formula & case & functional & remark & ¹⁷O quadrupole coupling C_Q (eQV_zz/h) [MHz] \\
\hline
amorphous mixed oxide of indium, gallium and zinc in the atomic proportions 3:1:2 & O atom (bonded to 1 In and 2 Ga; 2.91 Å from the defect) at an O vacancy (charge 0; the missing O was bonded to 1 In, 1 Ga and 2 Zn; nearest metals Ga at 1.7 Å, Zn at 1.8 Å, Zn at 1.9 Å, In at 2.6 Å and Ga at 3.3 Å) & LAK on r²SCAN geometries & such values missed their lab check; a learned potential made the glass & 4.59 \\